Crystal; Space group; Method; Formation energy from the elements [eV atom⁻¹]; observed
wurtzite CuI; P63mc; r2SCAN meta-GGA; -0.19; CuI (F-43m): formation enthalpy = -67.8 kJ/mol, or -0.351 eV/atom (298.15 K)
orthorhombic Ga5Pu; Immm; r2SCAN meta-GGA; -0.29; -
rhombohedral HfSrP2; R-3m; r2SCAN meta-GGA; -1.40; -
monoclinic SnBaS2; P21/c; r2SCAN+rVV10; -1.53; -
cubic LiI; Fm-3m; r2SCAN meta-GGA; -1.37; formation enthalpy = -270.3 kJ/mol (cubic, 298 K)
monoclinic TeBrCl; P21/c; r2SCAN+rVV10; -0.37; -
orthorhombic Bi2ZrCs2; Ibam; r2SCAN meta-GGA; -0.55; -
tetragonal CuZr4Ge; I422; r2SCAN meta-GGA; -0.44; -